Relaxed structures from a DFT study of C on Al's site near the interface of amorphous Al2O3 on amorphous InGaZnO4

They can include metastable forms and reference structures, such as a clean host or a free molecule. Learned potentials proposed many of the starting structures, and made any amorphous part.

A periodic cell (Al51CGa20In20O158Zn20, charge +1), relaxed in r2SCAN:
270
Lattice="11 0 0 0 11 0 0 0 25.6374" pbc="T T T"
O 7.313 9.455 0.108
O 0.186 9.889 0.172
Ga 8.357 3.783 0.308
In 2.562 3.921 0.483
Zn 3.532 0.551 0.671
O 5.812 7.872 0.658
Zn 7.104 0.384 0.808
In 9.272 8.957 0.919
In 3.564 7.593 0.973
Ga 5.652 5.003 1.109
O 3.895 5.479 1.099
O 5.721 3.1 1.161
O 9.052 5.3 1.158
In 0 6.128 1.242
O 1.343 7.766 1.157
O 3.274 9.791 1.528
O 9.068 2.624 1.588
Zn 10.975 2.854 1.64
O 0.379 0.912 1.692
O 3.042 2.196 1.675
Zn 1.377 9.702 1.796
O 0.99 4.394 2.179
O 8.636 10.594 2.179
O 5.745 0.22 2.335
O 9.518 7.57 2.514
Ga 5.66 2.043 2.604
O 6.319 5.513 2.797
Ga 10.215 0.248 2.933
Zn 8.416 5.819 2.974
O 4.239 7.647 3.01
O 0.272 9.725 3.44
In 4.173 9.832 3.447
Ga 2.726 2.008 3.465
Zn 8.8 2.855 3.497
O 0.91 6.659 3.615
O 7.108 2.032 3.74
O 4.499 2.655 3.92
Ga 10.641 7.986 3.925
Zn 4.945 4.673 4.032
Ga 1.261 4.83 3.987
O 2.803 0.313 4.092
Zn 2.76 7.091 4.144
In 7.251 10.89 4.083
O 9.338 4.528 4.228
O 9.985 1.38 4.34
In 5.949 7.29 4.269
O 1.53 2.969 4.447
O 3.135 5.174 4.526
O 5.915 9.346 4.451
O 7.841 6.803 4.949
O 2.842 8.786 5.046
Zn 1.488 10.172 4.993
O 8.664 10.014 5.358
Ga 5.583 2.39 5.545
O 6.13 4.167 5.526
O 10.577 8.134 5.725
Zn 0.024 3.041 5.757
O 6.467 0.853 5.886
O 0.813 4.961 5.905
In 8.261 4.868 5.966
O 4.983 6.808 6.106
In 9.643 0.565 6.321
In 2.716 4.077 6.415
In 8.574 8.189 6.508
O 4.005 2.321 6.602
O 9.401 2.69 6.729
Zn 0.228 6.585 6.74
O 0.747 10.788 6.694
In 3.791 8.306 6.873
Zn 2.586 0.959 7.144
O 1.343 2.6 7.266
O 9.345 6.293 7.341
O 4.046 10.407 7.26
Zn 5.608 5.429 7.395
O 1.678 7.733 7.593
In 6.304 10.813 7.634
O 7.352 4.462 7.816
O 7.006 8.811 7.763
Ga 0.764 9.352 7.898
O 3.966 4.514 8.019
O 8.425 0.428 8.057
In 8.057 2.562 8.456
O 6.038 1.876 8.591
Ga 4.37 2.727 8.563
O 10.084 9.069 8.636
In 0.3 3.093 9.012
Zn 8.496 5.541 9.005
O 4.145 8.338 8.993
O 3.278 1.188 9.122
Ga 3.828 10.234 9.164
O 5.896 6.144 9.28
O 1.912 9.796 9.345
O 10.948 1.138 9.617
O 9.417 3.8 9.577
Zn 2.25 7.622 9.561
In 6.264 8.172 9.639
O 5.659 10.395 9.748
In 9.351 10.899 9.899
O 1.817 3.941 10.062
Ga 9.99 7.905 10.144
Zn 1.641 0.504 10.211
O 8.318 7.078 10.216
O 4.588 3.431 10.382
Ga 4.71 5.302 10.388
O 0.5 6.927 10.363
Zn 6.104 1.254 10.512
O 8.06 1.481 10.53
O 3.217 6.45 10.778
Ga 2.966 3.007 11.257
O 9.781 9.391 11.291
In 1.304 5.384 11.616
In 9.149 2.81 11.721
O 2.208 1.425 11.758
O 3.381 9.395 11.843
O 5.901 8.528 11.946
O 5.463 5.962 12.037
Zn 7.553 6.296 11.966
Ga 4.24 7.547 11.99
O 10.934 3.73 12.124
O 5.244 1.243 12.212
O 8.149 4.548 12.395
Zn 4.998 10.355 12.412
O 2.914 4.268 12.559
O 10.162 1.14 12.813
Ga 0.982 1.3 13.116
Ga 9.823 8.945 13.083
O 8.318 7.771 13.196
Ga 2.302 9.145 13.346
O 0.578 8.271 13.409
Zn 4.402 4.945 13.487
O 3.29 7.372 13.527
Ga 5.97 2.051 13.663
O 7.828 2.212 13.745
O 0.654 5.585 13.665
Ga 6.714 8.464 13.764
Al 10.998 3.995 13.88
O 5.907 3.849 14.02
O 1.535 10.772 13.96
Al 7.773 4.098 14.064
O 6.267 10.219 14.063
O 1.017 2.644 14.346
Al 0.698 6.978 14.648
O 9.523 9.945 14.573
In 9.328 1.076 14.803
O 9.49 3.869 14.844
O 7.499 5.619 15.045
O 3.152 9.264 15.109
O 5.79 7.657 15.242
Al 3.694 7.549 15.346
O 5.355 1.479 15.35
O 4.186 5.744 15.38
O 10.24 7.239 15.578
Al 1.995 10.46 15.701
Al 6.206 10.955 15.672
O 3.113 3.447 15.836
O 2.017 6.798 15.762
Al 5.884 5.763 15.877
Al 9.883 8.978 16.019
Al 1.435 2.572 16.105
Al 2.525 5.091 16.134
Al 8.685 6.509 16.066
O 7.854 0.325 16.22
O 2.281 1.047 16.301
Al 4.657 2.81 16.382
O 0.733 4.295 16.392
O 8.259 8.274 16.398
O 0.496 9.675 16.404
O 10.561 1.896 16.453
Al 9.867 3.602 16.686
O 5.801 4.15 16.785
O 5.578 9.786 16.826
Al 6.585 8.272 16.981
O 8.947 5.164 17.212
O 8.105 2.808 17.255
O 4.012 7.708 17.311
O 6.701 6.455 17.406
Al 7.328 4.327 17.652
O 2.773 10.201 17.681
Al 7.953 1.146 17.787
O 4.38 1.965 17.888
O 2.626 5.241 17.907
Al 4.236 9.35 17.885
Al 2.699 1.102 18.136
O 1.578 2.574 18.107
Al 1.018 9.598 18.115
Al 2.814 6.907 18.366
O 10.314 3.505 18.529
Al 1.119 4.347 18.463
O 1.472 7.989 18.631
O 6.551 0.527 18.674
Al 10.922 1.796 18.678
O 10.271 9.068 18.662
O 9.368 0.776 18.774
O 0.111 5.789 18.789
O 6.818 8.547 18.766
O 0.924 0.216 18.862
Al 7.269 6.831 19.216
Al 9.499 5.07 19.252
Al 10.801 7.426 19.348
Al 5.21 1.568 19.435
O 7.512 4.797 19.352
O 9.011 6.869 19.487
O 4.583 9.377 19.68
Al 9.498 10.271 19.704
O 3.434 0.983 19.857
Al 6.428 9.99 19.85
O 3.526 6.726 19.968
O 1.732 4.324 20.344
O 6.122 2.81 20.417
O 6.017 6.446 20.436
O 0.436 1.911 20.474
O 8.032 10.149 20.607
Al 0.989 0.23 20.739
Al 6.225 4.639 20.796
Al 4.847 7.784 20.842
O 5.617 0.405 20.894
Al 3.023 5.364 20.941
O 2.196 9.891 20.873
Al 3.874 10.627 20.939
O 9.843 4.696 20.964
O 0.499 7.278 21.054
O 10.531 10.282 21.099
Al 1.319 2.989 21.469
O 4.446 4.47 21.481
O 6.136 8.859 21.562
Al 6.643 1.69 21.815
Al 1.738 8.418 21.761
Al 0.239 5.62 21.875
O 3.523 8.052 22.102
Al 7.6 9.568 22.239
O 8.304 2.34 22.254
O 7.206 4.825 22.345
Al 8.904 4.211 22.398
O 2.745 2.452 22.453
O 2.183 5.868 22.458
O 1.008 0.497 22.559
O 0.441 3.879 22.678
O 3.918 10.924 22.781
Al 4.174 3.418 22.903
Al 10.609 10.252 22.902
O 9.122 9.068 23.024
O 7.019 0.104 23.058
O 5.639 2.424 23.122
O 9.942 5.896 23.113
Al 2.504 0.865 23.311
O 0.811 8.898 23.269
Al 3.394 6.847 23.407
O 4.859 6.019 23.699
Al 9.225 7.38 23.723
Al 6.561 5.781 23.754
Al 5.387 10.814 23.773
Al 8.682 1.718 23.872
O 7.558 7.14 24.008
O 9.979 0.544 24.183
O 9.301 3.546 24.234
Al 0.084 3.947 24.362
O 5.443 9.19 24.558
O 4.026 3.384 24.685
O 2.665 7.732 24.714
O 2.136 0.521 24.963
Al 5.672 2.545 25
Al 0.962 8.354 25.009
O 5.179 0.792 25.242
O 7.488 1.947 25.194
O 6.735 4.65 25.217
O 1.002 5.149 25.245
O 10.22 7.608 25.207
O 0.581 2.575 25.355
Al 0.418 0.734 25.462
C 6.184 8.788 25.52

A periodic cell (Al51CGa20In20O158Zn20, charge +1), relaxed in r2SCAN:
270
Lattice="11 0 0 0 11 0 0 0 25.6374" pbc="T T T"
O 0.22 9.918 0.186
Ga 8.396 3.761 0.265
In 2.579 3.963 0.447
O 5.785 8.073 0.615
Zn 3.536 0.548 0.682
Zn 7.179 0.444 0.874
In 9.297 8.99 0.885
Ga 5.677 5.006 1.109
O 9.067 5.284 1.12
O 3.922 5.498 1.12
In 3.561 7.604 1.068
O 1.393 7.747 1.101
O 5.761 3.11 1.192
In 0 6.149 1.165
O 9.072 2.617 1.583
Zn 10.989 2.894 1.617
O 3.273 9.845 1.631
O 0.379 0.955 1.69
O 3.067 2.229 1.652
Zn 1.383 9.71 1.805
O 0.992 4.452 2.134
O 8.658 10.604 2.164
O 5.796 0.236 2.374
O 9.541 7.575 2.478
Ga 5.671 2.053 2.631
O 6.353 5.558 2.777
Ga 10.228 0.285 2.943
Zn 8.433 5.824 2.932
O 4.279 7.672 3.056
Ga 2.741 2.03 3.442
O 0.269 9.74 3.434
Zn 8.808 2.877 3.488
In 4.187 9.875 3.522
O 0.953 6.703 3.613
O 7.113 2.072 3.779
O 4.508 2.689 3.922
Ga 10.64 7.987 3.916
Zn 4.96 4.713 4.01
Ga 1.272 4.864 3.954
In 7.278 10.927 4.146
O 2.816 0.368 4.165
O 9.33 4.548 4.228
Zn 2.792 7.107 4.203
O 1.496 2.994 4.344
In 5.986 7.333 4.31
O 9.964 1.394 4.372
O 3.146 5.181 4.515
O 5.932 9.388 4.51
O 7.878 6.864 4.961
Zn 1.48 10.176 4.991
O 2.859 8.815 5.069
O 8.699 10.036 5.392
Ga 5.631 2.436 5.542
O 6.147 4.225 5.504
Zn 0.061 2.998 5.689
O 10.591 8.125 5.715
O 6.511 0.902 5.931
O 0.823 4.954 5.88
In 8.265 4.952 5.957
O 4.976 6.809 6.104
In 9.69 0.552 6.402
In 2.738 4.095 6.407
O 4.061 2.353 6.594
In 8.618 8.227 6.57
Zn 0.244 6.574 6.73
O 0.753 10.762 6.697
O 9.595 2.646 6.903
In 3.8 8.304 6.901
Zn 2.66 0.948 7.093
O 1.421 2.569 7.184
O 4.071 10.402 7.271
Zn 5.616 5.423 7.392
O 9.361 6.299 7.356
O 1.688 7.717 7.59
In 6.303 10.82 7.66
O 7.38 4.441 7.784
O 6.994 8.805 7.767
Ga 0.766 9.334 7.906
O 3.966 4.526 8.028
O 8.402 0.412 8.095
In 8.052 2.554 8.493
O 6.034 1.885 8.624
Ga 4.363 2.723 8.565
O 10.07 9.044 8.609
In 0.235 3.061 8.853
Zn 8.499 5.522 9.016
O 4.149 8.329 9.008
O 3.279 1.174 9.092
Ga 3.828 10.223 9.19
O 5.901 6.122 9.267
O 1.911 9.777 9.345
O 10.923 1.108 9.507
O 9.413 3.806 9.609
Zn 2.23 7.601 9.57
In 6.268 8.156 9.649
O 5.657 10.392 9.768
O 1.702 3.906 10.02
In 9.33 10.915 9.956
Zn 1.616 0.527 10.131
Ga 9.968 7.899 10.137
O 8.298 7.069 10.211
O 4.525 3.421 10.378
Ga 4.681 5.288 10.354
O 0.47 6.912 10.354
Zn 6.089 1.26 10.539
O 8.047 1.505 10.55
O 3.193 6.42 10.758
Ga 2.878 3.011 11.217
O 9.755 9.374 11.29
In 1.201 5.334 11.607
O 2.177 1.399 11.702
In 9.171 2.821 11.738
O 3.383 9.361 11.811
O 5.897 8.492 11.939
O 5.439 5.929 12.014
Zn 7.535 6.279 11.968
Ga 4.226 7.513 11.968
O 5.218 1.218 12.226
O 10.947 3.667 12.242
O 8.125 4.532 12.389
Zn 4.991 10.326 12.402
O 2.846 4.25 12.541
O 10.118 1.051 12.754
Ga 0.937 1.255 13.044
Ga 9.806 8.949 13.099
O 8.311 7.755 13.2
Ga 2.296 9.109 13.313
Zn 4.364 4.903 13.444
O 0.554 8.268 13.402
O 3.273 7.352 13.504
O 0.589 5.603 13.642
Ga 5.937 2.033 13.675
O 7.795 2.176 13.734
Ga 6.701 8.435 13.761
O 1.542 10.743 13.901
O 5.884 3.837 14.015
Al 0.062 3.981 14.038
Al 7.761 4.06 14.053
O 6.253 10.188 14.058
O 1.004 2.513 14.334
Al 0.665 6.979 14.644
O 9.508 9.93 14.605
In 9.318 1.066 14.784
O 9.449 3.784 14.842
O 7.491 5.579 15.04
O 3.146 9.238 15.094
O 5.762 7.611 15.225
O 4.152 5.701 15.349
Al 3.67 7.513 15.324
O 5.333 1.448 15.366
O 10.23 7.231 15.615
Al 1.974 10.439 15.635
O 1.998 6.778 15.738
Al 6.196 10.927 15.664
O 3.094 3.404 15.833
Al 5.854 5.692 15.834
Al 1.432 2.518 16.082
O 0.686 4.261 16.109
Al 2.472 5.053 16.088
Al 8.669 6.486 16.059
Al 9.861 8.969 16.073
O 7.836 0.313 16.219
O 2.274 0.992 16.308
Al 4.621 2.762 16.408
O 8.215 8.242 16.373
O 0.508 9.654 16.368
O 10.555 1.862 16.477
Al 9.851 3.569 16.671
O 5.773 4.099 16.779
O 5.565 9.754 16.811
Al 6.544 8.219 16.944
O 8.952 5.136 17.205
O 8.098 2.799 17.258
O 3.993 7.665 17.303
O 6.673 6.391 17.378
Al 7.304 4.312 17.637
O 2.771 10.16 17.714
Al 7.926 1.14 17.779
O 4.327 1.927 17.925
O 2.557 5.212 17.861
Al 4.229 9.308 17.867
Al 2.665 1.043 18.142
O 1.57 2.568 18.067
Al 1.023 9.57 18.077
Al 2.776 6.871 18.35
O 10.345 3.5 18.511
O 10.218 9.077 18.545
Al 10.913 1.775 18.644
Al 1.191 4.295 18.637
O 1.413 7.941 18.581
O 6.521 0.533 18.68
O 6.773 8.498 18.735
O 0.906 0.19 18.834
O 9.348 0.791 18.764
O 0.155 5.732 18.918
Al 9.489 5.035 19.223
Al 7.238 6.78 19.156
O 8.976 6.826 19.338
Al 10.731 7.428 19.284
O 7.484 4.743 19.351
Al 5.139 1.515 19.47
O 4.598 9.345 19.662
Al 9.506 10.273 19.654
Al 6.425 9.968 19.814
O 3.382 0.883 19.899
O 3.507 6.738 19.965
O 1.939 4.224 20.342
O 6 6.406 20.392
O 0.485 1.895 20.453
O 5.996 2.818 20.464
O 8.032 10.135 20.542
Al 1.013 0.177 20.715
Al 6.191 4.644 20.825
Al 4.886 7.771 20.765
O 5.615 0.357 20.911
O 2.129 9.742 20.876
O 9.777 4.709 20.961
O 0.144 7.461 21.015
Al 3.804 10.473 20.962
Al 2.995 5.463 21.069
O 10.491 10.339 21.07
Al 1.355 2.974 21.467
O 6.211 8.797 21.54
O 4.423 4.573 21.684
Al 6.659 1.671 21.751
Al 0.109 5.753 21.804
Al 1.711 8.147 21.781
O 3.682 8.2 22.063
O 8.271 2.378 22.218
O 1.872 6.269 22.161
Al 7.648 9.574 22.185
Al 8.867 4.229 22.412
O 7.161 4.846 22.386
O 1.026 0.442 22.539
O 2.743 2.404 22.493
O 0.517 3.964 22.621
O 3.918 10.882 22.799
Al 4.183 3.32 22.908
Al 10.643 10.208 22.855
O 7.138 0.142 23.021
O 9.139 9.062 23.003
O 5.588 2.203 23.134
O 9.884 5.877 23.127
Al 2.497 0.807 23.311
O 0.822 8.844 23.268
Al 5.449 0.073 23.691
Al 9.276 7.403 23.74
Al 4.213 7.907 23.691
Al 8.656 1.652 23.805
Al 6.613 5.844 23.811
O 5.002 6.413 23.853
O 9.996 0.533 24.159
O 9.324 3.526 24.187
O 7.646 7.153 24.162
Al 0.109 3.978 24.295
O 5.501 9.239 24.363
O 4.116 3.452 24.676
O 2.894 8.189 24.79
O 2.141 0.538 24.974
Al 1.063 8.429 24.997
Al 5.707 2.57 25.051
O 7.509 1.955 25.173
O 6.734 4.616 25.199
O 1.036 5.178 25.188
O 10.28 7.644 25.209
O 5.204 0.806 25.29
O 0.592 2.61 25.324
C 6.218 8.904 25.439
Al 0.418 0.765 25.451
O 7.323 9.575 25.627

A periodic cell (Al51CGa20In20O158Zn20, charge +1), relaxed in r2SCAN:
270
Lattice="11 0 0 0 11 0 0 0 25.6374" pbc="T T T"
O 7.389 9.259 0.044
Ga 8.46 4.087 0.142
O 0.239 9.935 0.191
In 2.629 3.905 0.462
Zn 3.527 0.448 0.696
O 5.861 7.778 0.765
In 9.283 9.003 0.937
In 3.618 7.601 0.976
O 5.78 3.129 1.053
Ga 5.709 5.059 1.057
O 3.936 5.473 1.1
Zn 7.952 1.248 1.225
O 9.152 5.457 1.189
O 1.383 7.779 1.171
In 0.103 6.155 1.272
O 9.062 2.852 1.446
Zn 10.993 2.938 1.563
O 3.236 9.74 1.565
O 0.328 1.011 1.679
O 3.185 2.184 1.72
Zn 1.359 9.68 1.81
O 1.047 4.39 2.207
O 8.726 10.677 2.159
Ga 5.447 1.978 2.437
O 5.425 0.157 2.544
O 9.432 7.699 2.605
O 6.341 5.522 2.785
Ga 10.293 0.284 2.999
Zn 8.418 5.92 2.979
O 7.238 1.822 3.116
O 4.218 7.644 3.051
Ga 2.728 2.02 3.505
Zn 8.733 2.937 3.469
O 0.291 9.755 3.47
In 4.093 9.827 3.53
O 0.856 6.673 3.609
O 4.538 2.675 3.917
Zn 4.952 4.684 3.98
Ga 1.26 4.841 4.002
Ga 10.609 8.027 3.958
In 7.128 10.843 3.984
Zn 2.719 7.094 4.137
O 2.724 0.342 4.163
O 9.307 4.555 4.205
O 9.984 1.481 4.331
In 5.924 7.285 4.283
O 1.552 2.993 4.499
O 3.135 5.188 4.534
O 5.846 9.323 4.609
O 7.817 6.809 4.967
O 2.777 8.777 5.077
Zn 1.447 10.184 5.058
O 8.616 10.049 5.277
O 6.174 4.135 5.454
Ga 5.479 2.43 5.588
O 6.537 0.98 5.766
Zn 10.993 3.069 5.769
O 10.561 8.194 5.759
O 0.783 4.999 5.902
In 8.242 4.869 5.97
O 4.963 6.791 6.129
In 9.544 0.619 6.26
In 2.678 4.118 6.43
In 8.534 8.218 6.476
O 3.933 2.328 6.61
O 9.322 2.751 6.689
O 0.697 10.836 6.73
Zn 0.198 6.616 6.76
In 3.795 8.319 6.865
Zn 2.491 0.996 7.157
O 4.068 10.436 7.223
O 1.286 2.656 7.295
O 9.316 6.316 7.333
Zn 5.593 5.474 7.437
In 6.283 10.85 7.524
O 1.652 7.75 7.607
O 6.99 8.853 7.742
O 7.307 4.494 7.824
Ga 0.735 9.369 7.903
O 8.393 0.454 8.021
O 3.959 4.519 8.016
In 8.026 2.59 8.449
O 6.007 1.881 8.536
Ga 4.338 2.738 8.576
O 10.064 9.089 8.657
Zn 8.476 5.567 8.999
O 4.127 8.363 8.977
O 3.246 1.202 9.106
In 0.281 3.117 9.071
Ga 3.825 10.264 9.124
O 5.878 6.181 9.307
O 1.909 9.821 9.33
O 9.386 3.819 9.574
Zn 2.245 7.641 9.566
In 6.251 8.216 9.632
O 10.925 1.159 9.662
O 5.649 10.414 9.708
In 9.332 10.898 9.865
O 1.827 3.952 10.08
Zn 1.623 0.503 10.23
O 8.307 7.094 10.219
Ga 9.982 7.915 10.162
O 4.582 3.434 10.387
Ga 4.708 5.309 10.411
O 0.495 6.937 10.376
Zn 6.094 1.234 10.483
O 8.044 1.484 10.504
O 3.214 6.46 10.781
Ga 2.963 3.008 11.28
O 9.775 9.409 11.296
In 1.303 5.393 11.632
In 9.135 2.786 11.731
O 2.207 1.421 11.773
O 5.892 8.535 11.936
O 3.365 9.382 11.86
Zn 7.555 6.287 11.965
Ga 4.238 7.55 11.997
O 10.929 3.711 12.114
O 5.464 5.961 12.054
O 5.237 1.236 12.192
O 8.15 4.537 12.399
Zn 4.98 10.353 12.421
O 2.913 4.274 12.574
O 10.159 1.135 12.834
Ga 0.981 1.277 13.135
Ga 9.817 8.945 13.083
O 8.313 7.768 13.19
O 0.567 8.247 13.417
Ga 2.29 9.12 13.36
Zn 4.405 4.95 13.503
O 3.292 7.341 13.533
Ga 5.962 2.039 13.648
O 7.819 2.192 13.727
O 0.629 5.56 13.673
Ga 6.708 8.453 13.762
Al 10.984 3.963 13.875
O 5.904 3.834 14.022
O 1.524 10.746 13.975
Al 7.77 4.081 14.066
O 6.259 10.206 14.06
O 1.012 2.626 14.362
O 9.518 9.937 14.576
Al 0.685 6.952 14.658
In 9.32 1.075 14.82
O 9.485 3.812 14.852
O 7.504 5.603 15.043
O 3.143 9.235 15.112
O 5.795 7.639 15.243
O 5.356 1.461 15.335
O 4.194 5.721 15.399
Al 3.697 7.524 15.353
O 10.231 7.215 15.588
Al 1.989 10.428 15.72
Al 6.205 10.939 15.671
O 3.113 3.423 15.843
O 2.016 6.766 15.758
Al 5.895 5.74 15.887
Al 9.878 8.959 16.01
Al 1.436 2.547 16.124
Al 2.521 5.065 16.143
Al 8.674 6.487 16.09
O 7.851 0.304 16.23
O 2.276 1.019 16.303
Al 4.665 2.787 16.375
O 0.725 4.267 16.419
O 8.261 8.263 16.413
O 0.481 9.65 16.422
O 10.562 1.867 16.494
Al 9.878 3.581 16.715
O 5.817 4.122 16.793
O 5.583 9.772 16.829
Al 6.587 8.258 16.992
O 8.95 5.125 17.207
O 8.112 2.755 17.293
O 4.029 7.686 17.311
O 6.726 6.435 17.405
Al 7.349 4.282 17.66
O 2.773 10.16 17.671
Al 7.968 1.088 17.819
O 4.395 1.903 17.861
O 2.626 5.215 17.911
Al 4.248 9.33 17.896
Al 2.694 1.058 18.136
O 1.588 2.548 18.113
Al 1.012 9.564 18.134
Al 2.831 6.879 18.36
Al 1.133 4.309 18.494
O 10.304 3.468 18.577
O 1.474 7.939 18.601
O 6.585 0.452 18.725
Al 10.919 1.755 18.686
O 10.292 9.034 18.721
O 9.365 0.711 18.832
O 6.82 8.512 18.78
O 0.953 0.202 18.853
O 0.11 5.726 18.867
Al 7.29 6.808 19.219
Al 5.217 1.494 19.397
O 7.532 4.76 19.36
Al 9.504 5.02 19.355
Al 10.823 7.387 19.366
O 9.026 6.826 19.524
O 4.59 9.345 19.685
O 3.478 0.925 19.848
Al 9.479 10.199 19.779
Al 6.456 9.907 19.947
O 3.556 6.682 19.952
O 6.114 2.786 20.343
O 1.775 4.281 20.343
O 6.04 6.421 20.441
O 0.461 1.897 20.473
Al 1.016 0.222 20.734
O 8.056 9.921 20.721
Al 6.227 4.618 20.762
Al 4.828 7.74 20.839
O 5.651 0.366 20.935
Al 3.063 5.325 20.935
O 2.203 9.876 20.855
O 0.56 7.253 21.043
Al 3.892 10.569 20.961
O 9.786 4.666 21.106
O 10.569 10.294 21.114
Al 1.378 2.939 21.48
O 4.488 4.433 21.463
O 6.058 8.825 21.593
Al 6.572 1.709 21.719
Al 1.743 8.419 21.763
Al 0.334 5.59 21.901
O 3.502 8.045 22.079
O 8.252 2.123 22.279
O 7.195 4.702 22.322
O 2.821 2.39 22.421
Al 8.808 3.899 22.385
Al 7.617 9.176 22.375
O 2.279 5.813 22.459
O 1.058 0.507 22.564
O 0.553 3.865 22.669
O 3.94 10.833 22.8
Al 4.21 3.385 22.876
Al 10.683 10.27 22.909
O 5.651 2.352 23.088
O 9.279 9.112 23.056
O 7.088 10.856 23.217
Al 2.563 0.836 23.329
O 10.402 6.085 23.281
O 0.884 8.923 23.288
Al 3.426 6.856 23.4
O 7.679 7.303 23.424
Al 6.649 5.885 23.603
O 4.96 6.139 23.616
Al 9.435 7.442 23.68
Al 8.344 1.1 23.774
Al 5.386 10.668 23.847
O 9.31 3.865 24.142
O 9.956 0.493 24.184
Al 0.098 4.118 24.307
O 4.096 3.424 24.645
O 2.694 7.716 24.724
O 5.407 9.092 24.694
O 2.132 0.606 24.986
Al 5.651 2.41 24.97
Al 0.998 8.37 25.023
O 7.482 1.92 25.096
O 5.054 0.758 25.186
O 6.878 4.986 25.218
O 0.517 2.651 25.296
O 1.116 5.165 25.298
O 10.232 7.666 25.276
Al 0.403 0.799 25.436
C 6.239 8.697 25.605
